DFT results

a Si dangling bond (backed by two Si and one O) near the interface of Al2O3 on Si(001), 0.6 Å into the Si from interface 1, the upper (001) face of Si against Al2O3, total charge 0, reaction: Si-H + NH3 → Si-NH2 + H2 by HISS (remark: one path at one site in one model; the bonds that change differ from those named; the products have a lower arrangement; not checked against measurements) -> reverse barrier 0.59 eV, reaction energy (final less initial state) 0.59 eV